Calculated properties

TiV2O7 in Pa-3, #205 was studied in DFT-r2SCAN, where its K/μ equals 1.75, its longitudinal speed of sound equals 6.57 km s⁻¹, its vt equals 3.74 km s⁻¹, its Debye-averaged speed of sound equals 4.15 km s⁻¹, its Debye characteristic temperature equals 494 K and its κph,min equals 1.2 W/m·K. Within DFT-r2SCAN, Y8Ag2Zn in C2/m, #12 is found to have a shear modulus of elasticity of 24.9 GPa, a Young's modulus E of 64.2 GPa, a negative ratio of transverse to axial strain of 0.29, a density of 5.36 g/cm3, a bulk modulus of elasticity of 51.6 GPa and a universal anisotropy of 0.44. Sc8CSe3S3 in R-3m, #166 was studied in DFT-r2SCAN, where its reflectance at a wavelength of 450 nm equals 21 %, its reflectance at a wavelength of 550 nm equals 36 %, its reflectance at a wavelength of 633 nm equals 46 % and its reflectance at a wavelength of 650 nm equals 48 %. Ba2Zn4In3Sn in P-4m2, #115 was studied in DFT-r2SCAN, where its ωp equals 4.76 eV, its rms band velocity at the Fermi level equals 7.45 ×10⁵ m/s, its product of electrical resistivity ρ and carrier mean free path λ equals 16.8 ×10⁻¹⁶ Ω m², its smallest intraband plasma frequency equals 3.40 eV, its plasma frequency along the direction where it is highest equals 5.31 eV and its product of bulk resistivity and mean free path (ρ0λ) along the optimal axis equals 13.4 ×10⁻¹⁶ Ω m². Li3PuO4 in I4/mmm, #139 was studied in DFT-HSE06, where its calculated min. direct gap equals 3.22 eV. YPt2In in P21/m, #11 was studied in DFT-r2SCAN, where its interband part of Im ε(ω) at a photon energy of 0.5 eV equals 52, its interband part of Im ε(ω) at a photon energy of 0.75 eV equals 49, its interband part of Im ε(ω) at a photon energy of 1 eV equals 41, its interband part of Im ε(ω) at a photon energy of 1.25 eV equals 31, its interband part of Im ε(ω) at a photon energy of 1.5 eV equals 24 and its interband part of Im ε(ω) at a photon energy of 2 eV equals 19. Fe2Pt4Cu3 in C2/m, #12 was studied in DFT-r2SCAN, where its ωp equals 5.07 eV, its rms band velocity at the Fermi level equals 5.87 ×10⁵ m/s, its product of electrical resistivity ρ and carrier mean free path λ equals 13.2 ×10⁻¹⁶ Ω m², its smallest intraband plasma frequency equals 4.66 eV, its plasma frequency along the direction where it is highest equals 5.57 eV and its product of bulk resistivity and mean free path (ρ0λ) along the optimal axis equals 11.0 ×10⁻¹⁶ Ω m². BaSnVF6 in P1, #1 was studied in r2SCAN+U, where its Vzz(Ba) equals -5.36 ×10²¹ V/m², its electric field gradient asymmetry η at the barium nucleus equals 0.28, its absolute value of eQV_zz/h at the barium nucleus equals 30.6 MHz, its highest Ba NQR frequency equals 15.5 MHz, its Vzz(Sn) equals -17.4 ×10²¹ V/m² and its electric field gradient asymmetry η at the tin nucleus equals 0.42.